r²SCAN gives CoTcF$_6$ [R-3] a density ρ of 4.43 g cm⁻³ and an atomisation energy per atom of 4.43 eV/atom.

r2SCAN+rVV10 gives ordered ZrI$_{0.5}$Br$_{1.5}$ [Cm] a density ρ of 5.48 g cm⁻³, an E$_{hull}$ (compound itself excluded from the hull) of 16 meV/atom and an atomisation energy per atom of 4.36 eV/atom.

r²SCAN predicts that Sr₂ScRuO₆ [#12] has a density ρ of 5.47 g cm⁻³, an E$_{hull}$ (compound itself excluded from the hull) of -70 meV/atom and an atomisation energy per atom of 5.87 eV/atom.

r2SCAN+D4 gives P$_{14}$S$_6$ [Cm] a density ρ of 2.04 g cm⁻³.